crystal	space group	case	method	remark	result
Cd3Te2S	Cmc21	temperature: 900, bands: hse06, carriers: electrons, doping: 19	phonons at Γ and the response to a field (r²SCAN+rVV10)	-	low-frequency dielectric constant used as input to AMSET 10.1; effective polar phonon energy 24 meV
titanium zinc nitride Ti4ZnN2	Cmcm	-	r²SCAN, with independent particles	-	extinction coefficient κ of the film at a wavelength of 193 nm 1.82; index of refraction of the film at 193 nm 1.81
CaLu2O4	Cmcm	-	r2SCAN	-	formation energy from the elements -3.63 eV atom⁻¹
zirconium niobium oxide ZrNb2O7	Pa-3	-	HSE06	-	average volume per atom 19.6 Å³ per atom
beryllium cadmium tin arsenide BeCdSn2As4	I-42m	-	r²SCAN+rVV10	-	total magnetic moment per atom 0.00 μ_B/atom
SrSCl	Cmce	wavelength: 160, thickness: 2000, diameter: 50, bias: 3, gap: HSE06, bands: semilocal	a photodiode's simulation (drift-diffusion, with HSE06's gap and AMSET on r²SCAN's bands)	-	photodiode 3 dB bandwidth 0.31 GHz; QE at 160 nm 100 %; product of 3 dB bandwidth and QE 0.31 GHz; saturation current density J_sat 14.2 A/cm²
lanthanum copper silicide LaCu2Si2	I4/mmm	-	r2SCAN	-	crystallographic density Dx 6.29 g cm⁻³; ΔE vs. competing phases -60 meV per atom; cohesive energy Ec 4.83 eV atom⁻¹; density of states at the Fermi level 0.28 per eV per atom
MgAs2O6	P-31m	-	r2SCAN	-	elastic shear modulus 91 GPa; Young's modulus 228 GPa
CaBe2N2	I4/mcm	(001) surface	r2SCAN	may be polar	surface formation energy 2.12 J/m^2
MgZr4O9	C2/m	-	r2SCAN	-	Λ at κ_cum/κL = 0.5 (r2SCAN phonon BTE, 300 K) 23.2 nm; direction-averaged phonon thermal conductivity of the isotopically pure crystal at 300 K from the Boltzmann transport equation with r2SCAN 6.55 W/m·K; four-phonon contribution to the total scattering rate of heat-carrying phonons at 300 K (BTE, r2SCAN) 4.8 %
MgCdSe2	Pna21	temperature: 900, bands: hse06, carriers: electrons, doping: 19	AMSET without the carriers' screening of phonons (r²SCAN's bands fitted to HSE06's, with spin-orbit coupling)	-	n-type Seebeck coefficient S (10¹⁹ cm⁻³, 900 K, AMSET) -229 μV K⁻¹; AMSET power factor at 900 K and optimal electron doping 3.7 μW/(cm K²); AMSET-calculated best-axis power factor (PF) at 900 K, maximized over electron concentration 4.0 μW/(cm K²); ratio of the maximum n-type power factor along the best axis to the worst-axis power factor at the same carrier concentration (AMSET, 900 K) 1.1; peak dimensionless figure of merit for electron carriers at 900 K with an assumed phonon thermal conductivity κph 0.27
Ta-Mn-Pt compound TaMn2Pt9	P4/mmm	-	r2SCAN	-	crystallographic density Dx 18.61 g cm⁻³; ΔE vs. competing phases 16 meV per atom; cohesive energy Ec 6.08 eV atom⁻¹; density of states at the Fermi level 0.71 per eV per atom